| Compound | Space group | Method | Formation energy [eV/atom] |
|---|---|---|---|
| Zr₃Al₂N | #213 | r²SCANh | -1.0 |